{"compound": "bare (100)-oriented TiN relative to amorphous Si3N4 with surface group densities of 4.3 nm⁻² for NH2 and 4.3 nm⁻² for NH", "system": "initial uptake of (2,4-dimethylpentadienyl)(ethylcyclopentadienyl)ruthenium after the inhibitor aniline (100 Pa; a layer with a one-molecule gap in each cell wherever it stays), partial pressure of the precursor: 10 Pa", "method": "transition-state theory on rev-vdW-DF2//r²SCAN+rVV10 (no better than guessing on published processes)", "remark": "this method missed its lab check on sticking probabilities; first steps on ideal surfaces, not a film's selectivity; one patch of a glass that a learned potential made; the slab has a lower form; this approach missed its lab check on selectivity; uptake on Si3N4 may be too low; uptake on TiN(100) is rough", "log10 of the uptake rate on TiN(100) over that on Si3N4 (250 °C)": -27.8, "log10 of the uptake rate on TiN(100) over that on Si3N4 (350 °C)": -24.3}